DFT results

Compound	Space group	Theory	Result
SrCrFeP2	I-4m2	DFT-r2SCAN	spin polarisation at Fermi level 100 %
tetragonal CaMnRh	P4/nmm, No. 129	DFT-r2SCAN	mean Bader basin volume (Ca) 15.0 Å³; mean Bader basin volume (Mn) 14.2 Å³; mean Bader basin volume (Rh) 32.3 Å³
monoclinic Y₆CuSe₅	C2/m, No. 12	DFT-r2SCAN	mean Bader charge (Y) 1.70 e; mean Bader charge (Cu) -2.39 e; mean Bader charge (Se) -1.57 e
Fe4Ir3Pd	Pmmm	DFT-r2SCAN	mean Bader basin volume (Fe) 9.7 Å³; mean Bader basin volume (Ir) 17.6 Å³; mean Bader basin volume (Pd) 15.7 Å³